Simulation summary

- NiAs-type MgSe: r²SCAN+rVV10 density 4.23 g/cm³, energy above competing phases 12 meV/atom, cohesive energy 3.71 eV/atom [measured: MgSe (cubic): density = 4.2 g/cm³; MgSe (phase not stated): cohesive energy = 662 kJ/mol (heats of formation)]